Simulation summary

compound & space group & system & theory & remark & result \\
\hline
Ti$_{3}$NiO$_{6}$ & No. 146 & nitrogen substituting for oxygen ($\mathrm{N_{O}}$) (site 1 of 2), 8.33% N substitution & DFT-PBE & - & unit cell dimension a 5.081 Å; c-axis lattice parameter 14.08 Å; average distance from the impurity site to the 4 nearest atoms 1.937 Å; change in average atomic volume 0.439 % \\
ordered Mg$_{0.8}$Zn$_{0.2}$O & No. 12 & copper substituting for magnesium ($\mathrm{Cu_{Mg}}$) (site 2 of 2), 1 in every 20 substituted & PBE0 & - & theoretical E$_{gap}$ (HOMO-LUMO) 4.191 eV; total spin moment per cell 1 μ_B; maximum spin magnetic moment on a single atom 0.757 μ_B \\
Ti$_{4}$CrWN$_{6}$ & No. 12 & - & PET-OMat-S (machine-learned potential) & doubtful: the cell and its end members may not have kept one structure & enthalpy of mixing ΔH$_{mix}$ from the Immm end members Ti$_{2}$CrN$_{3}$ and Ti$_{2}$WN$_{3}$ -0.549 meV per atom \\
WV2MoO10 & P-4 & sheet, 1 layer & vdW-DF-C09 & - & IP 5.5 eV \\
Si$_{3}$H & - & neutral vacancy on the silicon sublattice ($\mathrm{V_{Si}}$) (site 2 of 3) in a sheet, 32-atom simulation cell & DFT (LDA) & - & workfunction 4.8 eV \\
ordered MoSe$_{0.5}$Te$_{1.5}$ & No. 31 & - & vdW-DF-cx & - & m$_{h}$* (harmonic average over directions) 1.475 m_0 \\
CoAuIn$_{2}$Al$_{2}$ & No. 166 & (11$\bar{2}$0) surface, d$_{slab}$ = 4.2 Å & DFT (r2SCAN) & - & density of states within about 0.2 eV of the Fermi energy 0.597 states/eV per atom \\
AlTaO4 & C2/m & (001) surface, 12.3 Å film & DFT (LDA) & - & theoretical energy band gap 3.6 eV \\
Li$_{2}$AgGe & No. 166 & (0001) surface, d$_{slab}$ = 14.4 Å & rev-vdW-DF2 & - & DOS at E$_{F}$ 0.149 states/eV per atom \\
Ge$_{2}$Sn$_{3}$SiN$_{8}$ & No. 6 & aluminum substituting for tin ($\mathrm{Al_{Sn}}$) (site 2 of 3), 1 in every 6 substituted & DFT-PBEsol & doubtful: the moment doesn't fit the electron count, so bands are partly filled on this k-mesh & total spin moment per cell 0.750 μ_B; maximum spin magnetic moment on a single atom 0.130 μ_B \\
monoclinic cobalt diantimonide & No. 14 & - & DFT-PBE & - & separation of the closest pair of atoms 2.514 Å \\
CoFe & No. 65 & (010) surface, d$_{slab}$ = 6.0 Å & MACE-MPA-0 (machine-learned potential) & - & surface energy per unit area 2.3 J m-2 \\
Ga$_{4}$AlP$_{3}$As$_{2}$ & No. 44 & - & GFN1-xTB (tight binding) & - & incompressibility 65 GPa \\
In$_{6}$AlPAs$_{6}$ & No. 1 & neutral interstitial phosphorus ($\mathrm{P_{i}}$), 28-atom supercell, referenced to the pure elements & MACE-MPA-0 (machine-learned potential) & - & ΔE$_{f}$ 1.7 eV \\
ordered W$_{0.5}$Mo$_{0.5}$S$_{2}$ & No. 187 & - & r2SCAN+D3(BJ) & - & incompressibility 61 GPa \\
hexagonal gallium monosulfide & - & 2D sheet, 2L & PBE0@PBE & - & conduction band minimum below the vacuum level 3.3 eV \\
ScInAlGaO$_{6}$ & No. 146 & - & DFT-PBE & doubtful: it includes the strain energy of another functional's geometry & enthalpy of mixing ΔH$_{mix}$ from the R3 end members ScInAl$_{2}$O$_{6}$ and ScInGa$_{2}$O$_{6}$ 6.321 meV per atom \\
AlB2-type zirconium boride & - & neutral interstitial boron ($\mathrm{B_{i}}$), B-rich environment, 24 atoms per supercell & DFT (LDA) & doubtful: it includes the strain energy of another functional's geometry & ΔE$_{f}$ 5.5 eV \\
BaSrTiO$_{4}$ & No. 107 & (100) surface, d$_{slab}$ = 5.9 Å & DFT-PBEsol & - & IP 3.6 eV \\
BaTaSbO$_{6}$ & No. 149 & neutral vacancy on the oxygen sublattice ($\mathrm{V_{O}}$), 27-atom simulation cell & DFT-PBEsol & - & average outward displacement of the defect's nearest neighbors 0.104 Å; greatest distance moved by any host atom 0.537 Å \\
La$_{3}$ScCo$_{4}$Te$_{4}$ & No. 215 & - & DFT-PBE & - & formation energy per atom -0.7 eV per atom \\
C15 HfV$_{2}$ & - & tungsten substituting for hafnium ($\mathrm{W_{Hf}}$), 25% W substitution & DFT (r2SCAN) & - & density of states within about 0.4 eV of the Fermi energy 1.665 states/eV per atom \\
Mg$_{2}$GeSiO$_{6}$ & No. 146 & neutral vacancy on the germanium sublattice ($\mathrm{V_{Ge}}$), 40-atom simulation cell & DFT-PBEsol & - & total spin moment per cell 4.001 μ_B; maximum spin magnetic moment on a single atom 0.466 μ_B \\
ordered Sn$_{0.25}$Si$_{0.75}$O$_{2}$ & No. 65 & silver substituting for silicon ($\mathrm{Ag_{Si}}$) (site 2 of 2), 1 in every 6 substituted & MS2 & doubtful: the moment doesn't fit the electron count, so bands are partly filled on this k-mesh & total spin moment per cell 0.500 μ_B; maximum spin magnetic moment on a single atom 0.172 μ_B \\